{"formula": "La₂GeSb", "sg": "No. 63", "xc": "r2SCAN+rVV10", "principal EFG component V_zz at the Ge site [×10²¹ V/m²]": -13.7, "η_Q(Ge)": 0.25, "absolute value of the nuclear quadrupole coupling constant of germanium [MHz]": 65.0, "highest ν_NQR(Ge) [MHz]": 10.8, "principal EFG component V_zz at the Sb site [×10²¹ V/m²]": 0.45, "η_Q(Sb)": 0.13}
{"formula": "Ga₃Mn₄Zr₂C₃", "sg": "No. 15", "xc": "r²SCAN", "density of states at the Fermi level [per eV per atom]": 0.34}
{"formula": "Li₂CsBrCl₂", "sg": "No. 63", "xc": "r2SCAN+rVV10", "conduction-band density-of-states effective mass [mₑ]": 0.42, "effective density of states for electrons at room temperature [cm⁻³]": 6.9e+18, "energy offset of the second conduction band from the first [eV]": 0.59, "effective mass of holes [mₑ]": 2.4, "hole density-of-states effective mass [mₑ]": 3.2, "effective valence band density of states (300 K) [cm⁻³]": 1.4e+20}
{"formula": "AgC2S2O6F6", "sg": "P-1", "xc": "r2SCAN+rVV10", "Pugh's ratio B/G": 2.42, "v_l [km s⁻¹]": 2.98, "shear sound velocity [km s⁻¹]": 1.54, "average elastic wave velocity v_m [km s⁻¹]": 1.72, "T_D [K]": 217, "κ_L,min [W m-1 K-1]": 0.61}
{"formula": "TcNbSi", "sg": "No. 189", "xc": "r²SCAN", "first-neighbor distance r(Tc–Si) [Å]": 2.41, "first-neighbor distance r(Nb–Si) [Å]": 2.65}
{"formula": "MgBi₂Ba₃O₉", "sg": "No. 164", "xc": "r²SCAN", "O 2p electron count per atom (filled states)": 5.2, "occupied O 2p band center relative to the Fermi level [eV]": -1.60}
{"formula": "La8Sb4Te3", "sg": "C2/m", "xc": "r2SCAN+rVV10", "La 5d electron count per atom (filled states)": 2.1, "occupied La 5d band center relative to the Fermi level [eV]": -2.41, "La 4f electron count per atom (filled states)": 0.1, "occupied La 4f band center relative to the Fermi level [eV]": -1.99, "Sb 5s electron count per atom (filled states)": 1.5, "occupied Sb 5s band center relative to the Fermi level [eV]": -9.18}
{"formula": "Ga₂Ni₃Y", "sg": "No. 191", "xc": "r²SCAN", "first-neighbor distance r(Ni–Ga) [Å]": 2.41, "first-neighbor distance r(Y–Ga) [Å]": 2.99}